DFT results

Pd2MgSrSi2 in P-3m1; DFT (r2SCAN); optical dielectric constant (real part, 633 nm): -5.4; absorptive part ε2 of the complex permittivity for 633 nm light: 11
Pt5RhSc2 in Pbam; DFT (r2SCAN); interband ε2 at 0.5 eV: 22; interband ε2 at 0.75 eV: 41; interband ε2 at 1 eV: 30; interband ε2 at 1.25 eV: 21; interband ε2 at 1.5 eV: 20; interband ε2 at 2 eV: 22
Li2CaThTe4 in P2/m; r²SCAN+rVV10; hole effective mass at 4 degrees from the direction perpendicular to the bc plane: 0.38 m0; hole effective mass at 4° from the c axis: 1.8 m0; mh* (∥ b): 2.0 m0
orthorhombic SnPd; DFT (r2SCAN); CIE L*: 82; a*: 0.00; b* value: 1; C*ab: 1
In2MnCuTe4 in I-42m; r²SCAN+rVV10; elastic constant C11: 49.4 GPa; elastic constant C12: 32.1 GPa; elastic constant C13: 35.1 GPa; elastic constant C33: 48.5 GPa; elastic constant C44: 11.1 GPa; elastic constant C66: 7.6 GPa
PaPbRb2Se4 in P2/m; r²SCAN+rVV10; formation enthalpy: -1.4 eV/atom
Sr3Ga2Ge3 in Cmcm; hybrid DFT (HSE06); calculated bandgap: 0.0 eV
CrK3S3 in C2/m; r²SCAN+rVV10; formation enthalpy: -1.2 eV/atom